Computed values

Within r²SCAN, an ordered alloy with Si on 1 of 8 Al sites in AlN (P63mc) (wurtzite structure, neutral Al7SiN8 cell of symmetry P3m1, in shear on (10-10) along [-12-10], other stresses relaxed) is found to have a distance between the Al-N neighbours that the load stretches most (at 17.5% shear strain) of 2.056 Å, a distance between the Al-N neighbours that the load stretches most (at 21% shear strain) of 2.071 Å, a distance between the Al-N neighbours that the load stretches most (at 24.5% shear strain) of 2.076 Å and a distance between the Al-N neighbours that the load stretches most (at 28% shear strain) of 2.056 Å.